Within r2SCAN meta-GGA, ordered AgFeSe₀.₅Te₁.₅ (C2) (remark: not the ground state) is found to have an E_f of -0.04 eV atom⁻¹.
Ti₃ZnN₂ (titanium zinc nitride) (P6₃/mmc) was studied in r2SCAN meta-GGA, where its mean density of states in a window of roughly ±0.4 eV centred on EF equals 0.488 states/eV per atom.